AmKSiSe4 in P2_1, monoclinic by r2SCAN+rVV10 => first-neighbor distance r(Si–Se) 2.25 angstrom, first-neighbor distance r(Am–Se) 2.95 angstrom, first-neighbor distance r(K–Se) 3.32 angstrom